crystal, symmetry, system, method, strain energy per atom [meV atom⁻¹], average in-plane stress (tensile positive) [GPa]
Hg₅MgS₂Te₄, #156, +2.4% isotropic strain within the (0001) plane, DFT-LDA, 8.471, 1.872